Computed values

* Mg2Cd3Te5 [C2], (100) surface, 15.3 Å film: PET-OMAD-S (machine-learned potential) surface formation energy 0.52 J/m^2